First-principles data

Within PBEsol, LaCuP (Cmcm) is found to have an average DOS within approximately ±0.4 eV of the Fermi level of 0.611 states/eV per atom.

Within OFR2, Ti₂VCN₂ (I4/mmm) is found to have an average DOS within approximately ±0.4 eV of the Fermi level of 0.426 states/eV per atom.

Sr₃TiFe₂O₉ (P3̄m1) was studied in HSE06, where its average DOS within approximately ±0.4 eV of the Fermi level equals 0.056 states/eV per atom, its spin polarization near E_F equals 82.30 % and its largest local spin magnetic moment μ_spin equals 3.619 μB.

BaAu2GaGe (Cmme) was studied in r²SCAN, where its average DOS within approximately ±0.4 eV of the Fermi level equals 0.470 states/eV per atom.

Hf4BN2 (Cmcm) was studied in PBEsol (remark: doubtful: the average over energy may be far from the value at the Fermi level itself, and can even change the other way), where its average DOS within approximately ±0.4 eV of the Fermi level equals 0.380 states/eV per atom.

Within PBEsol, Ir₂AlGaO₈ (Imm2) is found to have an average DOS within approximately ±0.4 eV of the Fermi level of 0.359 states/eV per atom and a mixing energy relative to IrGaO₄ and IrAlO₄ in the I41md structure of 2.435 meV per atom.

A neutral Zr-on-In antisite defect (Zr_In) (next to 6 In, 4 Ti and 2 Zr) in ZrTi₂In₅ (I4/mmm) (supercell size: 32 atoms) was studied in r2SCAN+SOC, where its average DOS within approximately ±0.4 eV of the Fermi level equals 0.604 states/eV per atom.

Within r2SCAN+D3(BJ)-ATM, Ca substituting for Sr (site 1 of 2) in Sr2CuGa (R3m) (1 in 14) is found to have an average DOS within approximately ±0.4 eV of the Fermi level of 0.740 states/eV per atom.